Ta₄GeSn₃ [#8] by PBEsol -> density of states N(E) averaged over approximately EF ± 0.2 eV 0.712 states/eV per atom
Au₃Pt [#139] by LDA -> density of states N(E) averaged over approximately EF ± 0.2 eV 0.329 states/eV per atom, average Fermi velocity 8.915 10⁵ m/s
Be₅Co [#216] by LDA -> density of states N(E) averaged over approximately EF ± 0.2 eV 0.437 states/eV per atom
Ca₄Pd₄ZnHg [#12] by LDA -> density of states N(E) averaged over approximately EF ± 0.2 eV 0.420 states/eV per atom
L21 TiPd₂In by HISS -> density of states N(E) averaged over approximately EF ± 0.2 eV 0.629 states/eV per atom, average Fermi velocity 4.367 10⁵ m/s, modulus of rigidity (Hill average) 40.55 GPa, E_Hill 112.4 GPa, C11 186.0 GPa, C12 152.2 GPa
TiNbCuAl₅ [#123] by HISS -> density of states N(E) averaged over approximately EF ± 0.2 eV 0.444 states/eV per atom
Nb2W2C3 [Imm2] by vdW-DF2 -> density of states N(E) averaged over approximately EF ± 0.2 eV 0.446 states/eV per atom
MgIrZn₂ [#119] by r2SCAN -> density of states N(E) averaged over approximately EF ± 0.2 eV 0.336 states/eV per atom, average Fermi velocity 6.819 10⁵ m/s, orientationally averaged unscreened plasma frequency 5.470 eV, in-plane Drude plasma frequency 5.397 eV, c-axis unscreened plasma energy 5.613 eV, mean ρ0 × λ over crystal directions 11.87 10⁻¹⁶ Ω m²
TaRh2B4 [Immm], -0.75% uniaxial strain along [001] by SOGGA11 -> density of states N(E) averaged over approximately EF ± 0.2 eV 0.229 states/eV per atom, E_strained − E_unstrained 0.678 meV/atom, uniaxial stress (+ tensile, − compressive) -2.941 GPa
AuAgSn₄ [#10] by optPBE-vdW -> density of states N(E) averaged over approximately EF ± 0.2 eV 0.451 states/eV per atom
Rh₃PtGa₂ [#10], biaxially strained by +1% in the (001) plane by PBEsol -> density of states N(E) averaged over approximately EF ± 0.2 eV 0.701 states/eV per atom, E_strained − E_unstrained 3.281 meV/atom, half-trace of the in-plane stress tensor (compression negative) 3.673 GPa
In₂SnSTe₂ [#156], constrained to the In₂GeSTe₂ lattice by LDA -> density of states N(E) averaged over approximately EF ± 0.2 eV 0.501 states/eV per atom
Cu3Au-type Pt₃In, [001] axis strained uniaxially by +3.6% by vdW-DF3-opt1 -> density of states N(E) averaged over approximately EF ± 0.2 eV 0.786 states/eV per atom, average Fermi velocity 3.796 10⁵ m/s, uniaxial stress (+ tensile, − compressive) 5.366 GPa
ZrNiAs [#194] by HSE12s -> density of states N(E) averaged over approximately EF ± 0.2 eV 0.507 states/eV per atom
AuZn₅ [#189] by PBEsol -> density of states N(E) averaged over approximately EF ± 0.2 eV 0.173 states/eV per atom
In₂Al₃P₅ [#166] by r2SCAN -> density of states N(E) averaged over approximately EF ± 0.2 eV 0.387 states/eV per atom
IrCu2Al3 [P-3m1] by rev-vdW-DF2 -> density of states N(E) averaged over approximately EF ± 0.2 eV 0.273 states/eV per atom
SrMgZrPt₂ [#119] by HSE12s -> density of states N(E) averaged over approximately EF ± 0.2 eV 0.622 states/eV per atom
Sc2ZrN2 [R-3m] by LDA -> density of states N(E) averaged over approximately EF ± 0.2 eV 0.433 states/eV per atom
NbZrMo4 [F-43m] by PBEsol+SOC -> density of states N(E) averaged over approximately EF ± 0.2 eV 0.740 states/eV per atom
Ti2SiSb3 [P-4m2] by r2SCAN -> density of states N(E) averaged over approximately EF ± 0.2 eV 0.355 states/eV per atom, orientationally averaged unscreened plasma frequency 2.909 eV, in-plane Drude plasma frequency 3.410 eV, c-axis unscreened plasma energy 1.458 eV, mean ρ0 × λ over crystal directions 25.99 10⁻¹⁶ Ω m², ρλ perpendicular to the c-axis 18.95 10⁻¹⁶ Ω m²
TiZr₂Pt [#40], constrained to the TiNb₂Pt lattice by HSE06 -> density of states N(E) averaged over approximately EF ± 0.2 eV 0.695 states/eV per atom
Ta₂WCO₂ [#38] by PBEsol -> density of states N(E) averaged over approximately EF ± 0.2 eV 0.527 states/eV per atom, orientationally averaged unscreened plasma frequency 3.989 eV, mean ρ0 × λ over crystal directions 11.55 10⁻¹⁶ Ω m²
B2 MnZn [#221], constrained to the MnAl lattice by optB88-vdW+SOC -> density of states N(E) averaged over approximately EF ± 0.2 eV 0.621 states/eV per atom, largest atomic spin magnetic moment 2.929 μ_B, maximum on-site orbital magnetic moment (absolute value) 0.013 μ_B [lab value: unstrained Mn0.50Zn0.50 (alloy, β1, CsCl type, Pm-3m): ordered moment = 3.4 μB (for Mn, canted, total Mn moment, neutron diffraction)]